Relaxed structures from a DFT study of CF3C(O)O adsorbed on Ir(100)

They can include metastable forms and reference structures, such as a clean host or a free molecule. Learned potentials proposed many of the starting structures, and made any amorphous part.

A slab (C2F3Ir80O2), relaxed in rev-vdW-DF2 with the first 48 atoms held:
87
Lattice="10.9144 0 0 0 10.9144 0 0 0 25" pbc="T T F"
Ir 0 0 6
Ir 2.729 0 6
Ir 5.457 0 6
Ir 8.186 0 6
Ir 0 2.729 6
Ir 2.729 2.729 6
Ir 5.457 2.729 6
Ir 8.186 2.729 6
Ir 0 5.457 6
Ir 2.729 5.457 6
Ir 5.457 5.457 6
Ir 8.186 5.457 6
Ir 0 8.186 6
Ir 2.729 8.186 6
Ir 5.457 8.186 6
Ir 8.186 8.186 6
Ir 1.364 1.364 7.929
Ir 4.093 1.364 7.929
Ir 6.822 1.364 7.929
Ir 9.55 1.364 7.929
Ir 1.364 4.093 7.929
Ir 4.093 4.093 7.929
Ir 6.822 4.093 7.929
Ir 9.55 4.093 7.929
Ir 1.364 6.822 7.929
Ir 4.093 6.822 7.929
Ir 6.822 6.822 7.929
Ir 9.55 6.822 7.929
Ir 1.364 9.55 7.929
Ir 4.093 9.55 7.929
Ir 6.822 9.55 7.929
Ir 9.55 9.55 7.929
Ir 0 0 9.859
Ir 2.729 0 9.859
Ir 5.457 0 9.859
Ir 8.186 0 9.859
Ir 0 2.729 9.859
Ir 2.729 2.729 9.859
Ir 5.457 2.729 9.859
Ir 8.186 2.729 9.859
Ir 0 5.457 9.859
Ir 2.729 5.457 9.859
Ir 5.457 5.457 9.859
Ir 8.186 5.457 9.859
Ir 0 8.186 9.859
Ir 2.729 8.186 9.859
Ir 5.457 8.186 9.859
Ir 8.186 8.186 9.859
Ir 1.36 1.364 11.81
Ir 4.097 1.364 11.81
Ir 6.824 1.364 11.815
Ir 9.547 1.364 11.814
Ir 1.374 4.107 11.833
Ir 4.083 4.107 11.834
Ir 6.819 4.088 11.81
Ir 9.552 4.088 11.81
Ir 1.374 6.822 11.843
Ir 4.083 6.822 11.844
Ir 6.819 6.822 11.807
Ir 9.552 6.822 11.807
Ir 1.374 9.536 11.833
Ir 4.083 9.536 11.834
Ir 6.819 9.555 11.81
Ir 9.552 9.555 11.81
Ir 2.729 0.024 13.633
Ir 5.461 0.003 13.639
Ir 8.186 -0.001 13.636
Ir 10.911 0.003 13.639
Ir 2.729 2.705 13.633
Ir 5.461 2.726 13.639
Ir 8.186 2.729 13.636
Ir 10.911 2.726 13.639
Ir 5.487 5.455 13.634
Ir 8.186 5.457 13.63
Ir 10.885 5.455 13.634
Ir 5.487 8.188 13.634
Ir 8.186 8.186 13.63
Ir 10.884 8.188 13.634
Ir 2.729 5.405 13.721
Ir 2.729 8.238 13.72
O 2.721 5.684 15.791
O 2.723 7.96 15.787
C 2.719 6.822 16.335
C 2.72 6.855 17.886
F 3.852 7.446 18.322
F 1.667 7.57 18.327
F 2.651 5.623 18.405

A slab (C2F3Ir80O2), relaxed in rev-vdW-DF2 with the first 48 atoms held:
87
Lattice="10.9144 0 0 0 10.9144 0 0 0 25" pbc="T T F"
Ir 0 0 6
Ir 2.729 0 6
Ir 5.457 0 6
Ir 8.186 0 6
Ir 0 2.729 6
Ir 2.729 2.729 6
Ir 5.457 2.729 6
Ir 8.186 2.729 6
Ir 0 5.457 6
Ir 2.729 5.457 6
Ir 5.457 5.457 6
Ir 8.186 5.457 6
Ir 0 8.186 6
Ir 2.729 8.186 6
Ir 5.457 8.186 6
Ir 8.186 8.186 6
Ir 1.364 1.364 7.929
Ir 4.093 1.364 7.929
Ir 6.822 1.364 7.929
Ir 9.55 1.364 7.929
Ir 1.364 4.093 7.929
Ir 4.093 4.093 7.929
Ir 6.822 4.093 7.929
Ir 9.55 4.093 7.929
Ir 1.364 6.822 7.929
Ir 4.093 6.822 7.929
Ir 6.822 6.822 7.929
Ir 9.55 6.822 7.929
Ir 1.364 9.55 7.929
Ir 4.093 9.55 7.929
Ir 6.822 9.55 7.929
Ir 9.55 9.55 7.929
Ir 0 0 9.859
Ir 2.729 0 9.859
Ir 5.457 0 9.859
Ir 8.186 0 9.859
Ir 0 2.729 9.859
Ir 2.729 2.729 9.859
Ir 5.457 2.729 9.859
Ir 8.186 2.729 9.859
Ir 0 5.457 9.859
Ir 2.729 5.457 9.859
Ir 5.457 5.457 9.859
Ir 8.186 5.457 9.859
Ir 0 8.186 9.859
Ir 2.729 8.186 9.859
Ir 5.457 8.186 9.859
Ir 8.186 8.186 9.859
Ir 1.362 1.37 11.81
Ir 4.095 1.37 11.81
Ir 6.832 1.35 11.833
Ir 9.54 1.35 11.834
Ir 1.367 4.093 11.815
Ir 4.09 4.093 11.815
Ir 6.817 4.093 11.81
Ir 9.554 4.093 11.81
Ir 1.362 6.816 11.81
Ir 4.095 6.816 11.81
Ir 6.832 6.836 11.833
Ir 9.54 6.836 11.834
Ir 1.363 9.55 11.807
Ir 4.095 9.55 11.807
Ir 6.832 9.55 11.844
Ir 9.541 9.55 11.843
Ir 0.03 0.003 13.634
Ir 2.729 0.001 13.63
Ir 5.428 0.003 13.634
Ir 0.004 2.732 13.639
Ir 2.729 2.728 13.636
Ir 5.454 2.732 13.639
Ir 8.186 2.752 13.634
Ir 8.186 5.434 13.633
Ir 0.004 5.454 13.639
Ir 2.729 5.458 13.636
Ir 5.454 5.454 13.639
Ir 0.03 8.183 13.634
Ir 2.729 8.185 13.63
Ir 5.428 8.183 13.634
Ir 8.185 0.052 13.721
Ir 8.186 8.134 13.72
O 8.193 8.412 15.789
O 8.193 10.688 15.789
C 8.2 9.55 16.335
C 8.284 9.546 17.884
F 9.588 9.499 18.244
F 7.661 8.475 18.398
F 7.738 10.656 18.402

A slab (C2F3Ir80O2), relaxed in rev-vdW-DF2 with the first 48 atoms held:
87
Lattice="10.9144 0 0 0 10.9144 0 0 0 25" pbc="T T F"
Ir 0 0 6
Ir 2.729 0 6
Ir 5.457 0 6
Ir 8.186 0 6
Ir 0 2.729 6
Ir 2.729 2.729 6
Ir 5.457 2.729 6
Ir 8.186 2.729 6
Ir 0 5.457 6
Ir 2.729 5.457 6
Ir 5.457 5.457 6
Ir 8.186 5.457 6
Ir 0 8.186 6
Ir 2.729 8.186 6
Ir 5.457 8.186 6
Ir 8.186 8.186 6
Ir 1.364 1.364 7.929
Ir 4.093 1.364 7.929
Ir 6.822 1.364 7.929
Ir 9.55 1.364 7.929
Ir 1.364 4.093 7.929
Ir 4.093 4.093 7.929
Ir 6.822 4.093 7.929
Ir 9.55 4.093 7.929
Ir 1.364 6.822 7.929
Ir 4.093 6.822 7.929
Ir 6.822 6.822 7.929
Ir 9.55 6.822 7.929
Ir 1.364 9.55 7.929
Ir 4.093 9.55 7.929
Ir 6.822 9.55 7.929
Ir 9.55 9.55 7.929
Ir 0 0 9.859
Ir 2.729 0 9.859
Ir 5.457 0 9.859
Ir 8.186 0 9.859
Ir 0 2.729 9.859
Ir 2.729 2.729 9.859
Ir 5.457 2.729 9.859
Ir 8.186 2.729 9.859
Ir 0 5.457 9.859
Ir 2.729 5.457 9.859
Ir 5.457 5.457 9.859
Ir 8.186 5.457 9.859
Ir 0 8.186 9.859
Ir 2.729 8.186 9.859
Ir 5.457 8.186 9.859
Ir 8.186 8.186 9.859
Ir 1.366 1.364 11.807
Ir 4.102 1.364 11.843
Ir 6.811 1.364 11.843
Ir 9.548 1.364 11.807
Ir 1.366 4.098 11.81
Ir 4.103 4.079 11.834
Ir 6.811 4.079 11.834
Ir 9.548 4.098 11.81
Ir 1.362 6.822 11.814
Ir 4.089 6.822 11.81
Ir 6.826 6.822 11.81
Ir 9.553 6.822 11.815
Ir 1.366 9.545 11.81
Ir 9.548 9.545 11.81
Ir 4.103 9.564 11.833
Ir 6.811 9.564 11.833
Ir 0 -0.001 13.63
Ir 0 2.729 13.63
Ir 2.699 2.731 13.634
Ir 8.215 2.731 13.634
Ir 0 5.457 13.636
Ir 2.725 5.46 13.639
Ir 5.457 5.481 13.633
Ir 8.189 5.46 13.639
Ir 0 8.187 13.636
Ir 2.725 8.183 13.639
Ir 5.457 8.162 13.633
Ir 8.189 8.183 13.639
Ir 2.699 10.912 13.634
Ir 8.215 10.912 13.634
Ir 5.457 2.78 13.72
Ir 5.457 10.863 13.72
O 5.447 0.225 15.79
O 5.45 2.501 15.788
C 5.442 1.363 16.335
C 5.384 1.389 17.885
F 4.155 1.798 18.271
F 5.615 0.177 18.406
F 6.294 2.251 18.372

A slab (C2F3Ir80O2), relaxed in rev-vdW-DF2 with the first 48 atoms held:
87
Lattice="10.9144 0 0 0 10.9144 0 0 0 25" pbc="T T F"
Ir 0 0 6
Ir 2.729 0 6
Ir 5.457 0 6
Ir 8.186 0 6
Ir 0 2.729 6
Ir 2.729 2.729 6
Ir 5.457 2.729 6
Ir 8.186 2.729 6
Ir 0 5.457 6
Ir 2.729 5.457 6
Ir 5.457 5.457 6
Ir 8.186 5.457 6
Ir 0 8.186 6
Ir 2.729 8.186 6
Ir 5.457 8.186 6
Ir 8.186 8.186 6
Ir 1.364 1.364 7.929
Ir 4.093 1.364 7.929
Ir 6.822 1.364 7.929
Ir 9.55 1.364 7.929
Ir 1.364 4.093 7.929
Ir 4.093 4.093 7.929
Ir 6.822 4.093 7.929
Ir 9.55 4.093 7.929
Ir 1.364 6.822 7.929
Ir 4.093 6.822 7.929
Ir 6.822 6.822 7.929
Ir 9.55 6.822 7.929
Ir 1.364 9.55 7.929
Ir 4.093 9.55 7.929
Ir 6.822 9.55 7.929
Ir 9.55 9.55 7.929
Ir 0 0 9.859
Ir 2.729 0 9.859
Ir 5.457 0 9.859
Ir 8.186 0 9.859
Ir 0 2.729 9.859
Ir 2.729 2.729 9.859
Ir 5.457 2.729 9.859
Ir 8.186 2.729 9.859
Ir 0 5.457 9.859
Ir 2.729 5.457 9.859
Ir 5.457 5.457 9.859
Ir 8.186 5.457 9.859
Ir 0 8.186 9.859
Ir 2.729 8.186 9.859
Ir 5.457 8.186 9.859
Ir 8.186 8.186 9.859
Ir 1.383 1.349 11.845
Ir 4.089 1.37 11.824
Ir 6.817 1.364 11.82
Ir 9.553 1.362 11.809
Ir 1.382 4.072 11.837
Ir 4.097 4.101 11.819
Ir 6.816 4.088 11.823
Ir 9.554 4.095 11.809
Ir 1.357 6.816 11.805
Ir 4.098 6.827 11.811
Ir 6.827 6.822 11.809
Ir 9.549 6.818 11.814
Ir 9.545 9.546 11.811
Ir 1.368 9.553 11.823
Ir 4.096 9.557 11.829
Ir 6.822 9.554 11.818
Ir 8.212 2.734 13.632
Ir 10.904 2.726 13.638
Ir 0.001 5.457 13.638
Ir 2.732 5.47 13.635
Ir 5.465 5.481 13.634
Ir 8.189 5.462 13.637
Ir 2.724 8.157 13.629
Ir 5.458 8.192 13.642
Ir 8.18 8.186 13.635
Ir 10.908 8.179 13.635
Ir 8.184 10.912 13.641
Ir 10.879 10.903 13.638
Ir 5.441 0.039 13.713
Ir 2.696 2.749 13.704
Ir 5.54 2.76 13.681
Ir 2.664 10.856 13.698
O 4.201 2.283 15.197
C 4.426 0.878 15.463
O 3.271 0.215 15.604
F 6.409 1.502 16.679
C 5.275 0.774 16.759
F 5.612 10.403 16.991
F 4.57 1.221 17.817
